r2SCAN-D4//PBE0-D3(BJ) run on gas-phase reaction Pb(OEt)2 → Pb(OH)(OEt) + C2H4 (remark: not checked against measurements) finished: activation enthalpy at 298 K (one step) = 235.0 kJ/mol
ωB97M-V//PBE0-D3(BJ) run on gas-phase reaction BH2(NiPr2) → BH2(NHiPr) + propene (remark: not checked against measurements) finished: activation enthalpy at 298 K (one step) = 345.6 kJ/mol, Gibbs energy of activation at 298 K and 1 bar (one step) = 339 kJ/mol, Gibbs energy of activation at 500 K and 1 bar (one step) = 335 kJ/mol, Gibbs energy of activation at 700 K and 1 bar (one step) = 331 kJ/mol
ωB97M-V//ωB97X-D3(BJ) run on gas-phase reaction RuO4 + SiH(OSiH3)3 → RuO2(OSi(OSiH3)3)(OH), second reactant: a molecular model of a hydride; surface modeled: silica (remark: not checked against measurements) finished: activation enthalpy at 298 K (from separated reactants, singlet path) = 32.0 kJ/mol
PBE0-D3(BJ) run on gas-phase reaction PbEt2 → PbHEt + C2H4 (remark: not checked against measurements; the saddle lies below the separated products) finished: activation enthalpy at 298 K (one step) = 95.0 kJ/mol, activation entropy at 298 K and 1 bar (one step) = -12 J/(mol K)